| formula | space group | theory | enthalpy of formation [eV/atom] |
|---|---|---|---|
| Ti$_5$WCo$_4$ | #123 | r2SCAN | -0.22 |
| Ag$_2$Cu$_4$Ni$_3$Sn$_3$ | #156 | PET-OMat-S (machine-learned potential) | 0.00 |